Calculated properties

crystal	symmetry	functional	remark	ΔEf [eV per atom]
ordered PbSnSe0.5S0.5Te	P2/m	optB88-vdW	-	-0.47
ordered YAl0.75Ga0.25O3	P-1	OFR2	-	-3.30
ordered Ge0.5Si2.5C	R3m	HSE06	-	0.36
MoVC	Cmmm	HSE06	doubtful: it includes the strain energy of another functional's geometry	-0.29
B11 TiAu	P4/nmm	HSE06	doubtful: it includes the strain energy of another functional's geometry	-0.44
NbWSnP	Imm2	r2SCAN	-	-0.16
YNbO4	Cmc21	r²SCAN+rVV10	-	-3.40
ordered In0.2Ga0.8As	R3m	r²SCAN+SOC	doubtful: it includes the strain energy of another functional's geometry	-0.43
ordered In0.5Al0.5P0.25Sb0.75	Pmm2	PBEsol	-	-0.12
ZrRu2Zn	P4/mmm	r²SCAN+SOC	-	-0.34
CuIn3P2S2	P-4m2	PET-OMat-S (machine-learned potential)	-	-0.35
MgGeZn2SO3	Pmm2	r²SCAN+rVV10	-	-1.48
TiNbAu	P4/nmm	LDA	-	-0.33
Ga2Se2Te	I41md	r²SCAN+D3(BJ)-ATM	doubtful: it includes the strain energy of another functional's geometry	-0.61
CdSnN2	R-3m	HSE06	doubtful: it includes the strain energy of another functional's geometry	0.40
Ca2TaNbO7	Cm	r²SCAN+D3(BJ)	-	-3.23